Simulation summary

r²SCAN+D3(BJ)-ATM predicts that WRh₂Cu [Pmmm] has a V/N of 13.6 A^3/atom. r²SCAN gives CrB-type scandium monosilicide a V/N of 18.1 A^3/atom. r²SCAN gives ordered CuGaS₀.₅Se₁.₅ [C2] a frequency of the lowest Γ-point optical mode (negative values denote imaginary frequencies) of 67.07 cm⁻¹. r²SCAN gives NaLaLiInCl₆ [R3] a V/N of 28.2 A^3/atom. r²SCAN gives Pb3S2Se [P-3m1] a K0 of 56 GPa. GGA-PBEsol gives ordered Ta₀.₅Nb₀.₅Pd₂ [C2/m] a density of states within about 0.4 eV of the Fermi energy of 0.617 states/eV per atom, a largest normal-mode wavenumber at the simulation cell's Brillouin-zone center of 221.5 cm⁻¹ and a mixing enthalpy with respect to Immm TaPd₂ and Immm NbPd₂ of 0.652 meV/atom. DD-RSH-CAM predicts that barium hexafluoropalladate [Fm3̄m] has a calculated band gap Eg of 9.09 eV. r²SCAN+D3(BJ)-ATM gives Cs2NaLi3F6 [C2] (remark: doubtful: the cell and its end members may not have kept one structure) a mixing enthalpy with respect to Immm CsNa₂F₃ and Immm CsLi₂F₃ of 3.682 meV/atom. optB88-vdW gives GaInNAs [Pmn2₁] ((001)-plane biaxial strain: -3%) a density of states within about 0.2 eV of the Fermi energy of 0.039 states/eV per atom, a strain energy per atom of 13.30 meV/atom and a mean in-plane stress (negative in compression) of -3.726 GPa. HSE06 predicts that ordered Ga₀.₄Al₀.₆As₀.₈P₀.₂ [R3m] has a calculated band gap Eg of 1.85 eV. TM predicts that ScInSnAl [Pmmm] has a formation energy of -0.38 eV atom⁻¹. r²SCAN predicts that W₃Cr [Pm3̄n] has a longitudinal sound speed in the polycrystalline material of 5.504 km s⁻¹, a transverse wave speed cT in a polycrystalline solid of 2.974 km s⁻¹ and a θD^el of 400.5 K. r²SCAN+SOC predicts that Ti₂ZrZn₃ [P4/mmm] has a formation energy of -0.26 eV atom⁻¹. PBEsol+SOC gives RaN2 [C2/c] a density of states within about 0.2 eV of the Fermi energy of 0.532 states/eV per atom. TM predicts that Y3Bi5O4 [C2] has a density of states within about 0.4 eV of the Fermi energy of 0.345 states/eV per atom. HISS+SOC gives In₃SbSeS [Cmcm] a calculated band gap Eg of 0.00 eV.